## monoclinic CaCd<sub>2</sub>Cs<sub>2</sub>Se<sub>4</sub> in No. 12
r2SCAN+rVV10 results
magnitude of the Ca quadrupole coupling constant: 3.23 MHz
highest nuclear quadrupole resonance frequency of calcium: 0.689 MHz
EFG V<sub>zz</sub> (Cd): -6.65 ×10²¹ V/m²
η of the EFG at Cd: 0.60

## orthorhombic In<sub>2</sub>S<sub>4</sub>Sr in No. 66
r2SCAN+rVV10 results
In–S nearest-neighbor distance: 2.43 angstrom
Sr–S nearest-neighbor distance: 3.09 angstrom

## monoclinic AuBa<sub>3</sub>O in No. 12
r2SCAN+rVV10 results
(ρλ)_max (worst transport axis): 59.9 ×10⁻¹⁶ Ω m²

## triclinic C<sub>21</sub>H<sub>18</sub>Si in No. 2
r2SCAN+rVV10 results
energy above hull (E<sub>hull</sub>): 211 meV/atom
energy of cohesion: 5.17 eV atom⁻¹
mass density: 1.27 g/cm3

## monoclinic As<sub>2</sub>Co<sub>3</sub>O<sub>8</sub> in No. 14
r2SCAN+U results
conduction-band density-of-states effective mass: 0.40 mₑ
effective density of states in the conduction band at 300 K: 6.3e+18 cm⁻³
energy of the next same-spin conduction band above the lowest conduction band: 0.67 eV
m<sub>h</sub>*: 5.8 mₑ
valence-band density-of-states effective mass: 5.2 mₑ
hole effective density of states (Nv) at 300 K: 2.9e+20 cm⁻³

## TmFe2B2 in I4/mmm
r²SCAN results
(ρλ)_max (worst transport axis): 15.3 ×10⁻¹⁶ Ω m²
transport spin polarization P<sub>t</sub>: 59 %

## GaAl4 in I4/mmm
r²SCAN results
N(E<sub>F</sub>): 0.38 per eV per atom

## tetragonal CoPt<sub>6</sub>V in No. 123
r²SCAN results
shear modulus G: 108 GPa
tensile modulus: 284 GPa
ν: 0.31
mass density: 18.2 g/cm3
hydrostatic bulk modulus: 252 GPa
Ranganathan–Ostoja-Starzewski anisotropy index: 0.32

## triclinic C<sub>6</sub>H<sub>6</sub>CdN<sub>4</sub> in No. 2
r2SCAN+rVV10 results
K/G: 2.00
speed of longitudinal sound waves: 3.12 km s⁻¹
speed of sound (transverse waves): 1.71 km s⁻¹
Debye sound velocity v<sub>D</sub>: 1.90 km s⁻¹
Debye temperature: 248 K
minimum lattice thermal conductivity κ<sub>min</sub>: 0.69 W m⁻¹ K⁻¹

## orthorhombic Bi<sub>2</sub>Pd<sub>8</sub>Sb in No. 71
r²SCAN results
CIELAB lightness L*: 80
color coordinate a*: 1
b* (CIELAB color): 4
chroma C*: 4

## tetragonal GaPd<sub>2</sub>Y<sub>3</sub> in No. 123
r²SCAN results
Y–Pd nearest-neighbor distance: 3.01 angstrom
Y–Ga nearest-neighbor distance: 3.09 angstrom

## elpasolite BiF<sub>6</sub>NaRb<sub>2</sub>
r²SCAN results
ΔE(VB1–VB2): 1.91 eV

## orthorhombic Li<sub>2</sub>NpO<sub>4</sub> in No. 62
r2SCAN shifted to the HSE06 gap results
direct absorption edge (α = 1 μm⁻¹): 4.51 eV
computed E<sub>onset</sub> − E<sub>g</sub>: 0.82 eV
direct absorption edge (α = 10 μm⁻¹): 4.72 eV
optical absorption coefficient for vertical transitions at a wavelength of 589 nm: 0.00 per μm
maximum theoretical PV efficiency for a 0.5-micrometer-thick absorber (direct absorption only): 0.1 %

## tetragonal Cr<sub>4</sub>Ga in No. 87
r²SCAN results
remark: metallic, and in good metals electrons carry most of the heat
K/G: 0.93
speed of longitudinal sound waves: 6.10 km s⁻¹
speed of sound (transverse waves): 4.05 km s⁻¹
Debye sound velocity v<sub>D</sub>: 4.43 km s⁻¹
Debye temperature: 557 K
minimum lattice thermal conductivity κ<sub>min</sub>: 1.4 W m⁻¹ K⁻¹

## rhombohedral BrHPaS in No. 160
r2SCAN+rVV10 results
absolute value of the spin moment μ<sub>S</sub> at the Pa site (SOC included): 0.67 μB
total spin moment (SOC included): 0.94 μB per formula unit

## orthorhombic KPaS<sub>4</sub>Y in No. 74
r2SCAN+rVV10 results
hole effective density of states (Nv) at 300 K: 5.7e+20 cm⁻³
separation of the two highest valence bands in the VBM spin channel: 0.00 eV
energy distance to the opposite-spin VBM: 2.14 eV

## monoclinic Li<sub>2</sub>Se<sub>3</sub>U in No. 12
r²SCAN results
magnetic moment at the U site: 2.02 μB

## rhombohedral Cl<sub>6</sub>In<sub>2</sub>ScTl in No. 148
r2SCAN+rVV10 results
m* of holes parallel to the (001) plane: 3.5 mₑ
effective mass of holes in the c direction: 3.2 mₑ

## tetragonal Cu<sub>3</sub>Ni<sub>4</sub>Ti in No. 139
r²SCAN results
shear modulus G: 70.1 GPa
tensile modulus: 188 GPa
ν: 0.34
mass density: 8.67 g/cm3
hydrostatic bulk modulus: 192 GPa
Ranganathan–Ostoja-Starzewski anisotropy index: 1.6

## NiRu2Ir2 in C2/c
r²SCAN results
N(E<sub>F</sub>): 1.05 per eV per atom

## La4ScMg in P4/mmm
r²SCAN results
volume-normalised absorption cross-section of a small spherical particle in water over 400–700 nm: 17 μm²/μm³
volume-normalised absorption cross-section of a small spherical particle in water over 700–1350 nm: 3.8 μm²/μm³

## chalcopyrite-type N<sub>2</sub>NaP
r²SCAN results
conduction-band density-of-states effective mass: 0.93 mₑ
effective density of states in the conduction band at 300 K: 2.2e+19 cm⁻³
energy difference between the first and second conduction bands: 0.55 eV
m<sub>h</sub>*: 2.1 mₑ
valence-band density-of-states effective mass: 6.8 mₑ
hole effective density of states (Nv) at 300 K: 4.5e+20 cm⁻³

## orthorhombic AgAu<sub>4</sub>Zn<sub>8</sub> in No. 25
r²SCAN results
4d-projected electron count per Ag site in the occupied bands: 9.9
occupied Ag 4d band center relative to the Fermi level: -5.11 eV
5d-projected electron count per Au site in the occupied bands: 9.8
occupied Au 5d band center relative to the Fermi level: -5.18 eV
3d-projected electron count per Zn site in the occupied bands: 10
occupied Zn 3d band center relative to the Fermi level: -7.86 eV

## tetragonal Cu<sub>4</sub>In<sub>8</sub>La in No. 139
r²SCAN results
volume-normalised absorption cross-section of a small spherical particle in water over 400–700 nm: 10 μm²/μm³
volume-normalised absorption cross-section of a small spherical particle in water over 700–1350 nm: 2.6 μm²/μm³

## Ag3Ga4 in P-1
r²SCAN results
bulk modulus K: 74 GPa

## Cr2TaSe6 in C2/m
r2SCAN+rVV10 results
3d-projected electron count per Cr site in the occupied bands: 4.8
occupied Cr 3d band center relative to the Fermi level: -1.98 eV
5d-projected electron count per Ta site in the occupied bands: 3.7
4p-projected electron count per Se site in the occupied bands: 4.4
occupied Se 4p band center relative to the Fermi level: -2.79 eV

## BaSrPtGe in R3m
r2SCAN+rVV10 results
average QTAIM charge of Ba: 1.01 e
average QTAIM charge of Sr: 0.98 e
average QTAIM charge of Pt: -1.39 e
average QTAIM charge of Ge: -0.60 e

## perovskite O<sub>3</sub>PbRu in No. 62
r²SCAN results
average QTAIM charge of Pb: 1.47 e
average QTAIM charge of Ru: 1.82 e
average QTAIM charge of O: -1.10 e

## tetragonal O<sub>2</sub>Sc<sub>2</sub>Se in No. 139
r²SCAN results
shear modulus G: 30.8 GPa
tensile modulus: 84.2 GPa
ν: 0.37
mass density: 4.52 g/cm3
hydrostatic bulk modulus: 105 GPa
Ranganathan–Ostoja-Starzewski anisotropy index: 33

## Sr3Ga2Ge2 in Immm
r²SCAN results
Sr-4d N(E<sub>F</sub>) per eV per Sr atom: 0.33
Ga-4s N(E<sub>F</sub>) per eV per Ga atom: 0.039
Ga-4p N(E<sub>F</sub>) per eV per Ga atom: 0.19
Ge-4s N(E<sub>F</sub>) per eV per Ge atom: 0.002
Ge-4p N(E<sub>F</sub>) per eV per Ge atom: 0.14

## monoclinic AlAu<sub>2</sub>CuZn in No. 11
r²SCAN results
ε″ (interband, 3 eV): 9.6
ε″ (interband, 5 eV): 5.0

## orthorhombic NiPd(NH<sub>3</sub>)<sub>4</sub>(C<sub>2</sub>O<sub>4</sub>)<sub>2</sub>·4H<sub>2</sub>O in No. 23
r2SCAN+U+rVV10 shifted to the HSE06 gap results
n<sub>∞</sub>: 1.59
electronic dielectric constant: 2.52
n(589 nm): 1.60
long-wavelength Δn: 0.170
birefringence at 589 nm: 0.182
V<sub>d</sub>: 48